Computed values

Within PBE, a two-dimensional structure of ordered W₀.₅Mo₀.₅O₃ (remark: doubtful) is found to have an ionization energy of 8.2 eV.